Calculated properties

Crystal, Method, Remark, Result
H interstitial in amorphous Sn-Zn-O (Sn:Zn = 1:2), HISS, "a learned potential made the glass; not checked against measurements; some of its traps are shallow in r2SCAN, and may ionise in a larger cell", "σ over samples of E(+1/-1), each charge state at its most stable site 0.21 eV"
hydrogen interstitial defect in amorphous In-Ga-Mg oxide of metal composition In:Ga:Mg = 1:1:1, HSE06 hybrid DFT, a learned potential made the glass; not checked against measurements; the RPA puts such levels lower in energy, "std. dev. over samples of the (+1/-1) CTL (lowest-energy site per charge state, hydride sites only at charge -1) 0.13 eV; σ over samples of E(+1/-1), each charge state at its most stable site 0.19 eV"